An O atom (bonded to 2 In, 1 Ga and 1 Zn; 3.86 Å from the defect) at interstitial H (charge +1; as a hydroxyl; nearest metals Ga at 2.4 Å, Zn at 2.4 Å, In at 3.1 Å, Ga at 3.3 Å and Ga at 3.3 Å) in amorphous InGaZnO4 of low density (5.24 g/cm³) was studied in HSE06 on r²SCAN geometries (remark: such values missed their lab check; a learned potential made the glass; the sign means little, as η is near 1), where its ¹⁷O quadrupole coupling constant (C_Q) equals -2.40 MHz.